First-principles data

1. ordinary C-O bond near the interface of SiO$_{2}$ with 4H-SiC(1$\bar{1}$00), 0.4 Å into the amorphous SiO2 from interface 1, total charge 0, reaction: C-O + H2 → C-H + H-O: RPBE (remark: one path at one site in one model; may include a change elsewhere in the stack; not checked against measurements) E$_{IS}$ − E(site⁰) − E(H$_{2}$, gas) 0.71 eV, E$_{TS}$ relative to neutral site + H$_{2}$(g) 3.01 eV, final-state energy relative to the isolated neutral site and gas-phase H$_{2}$ -0.85 eV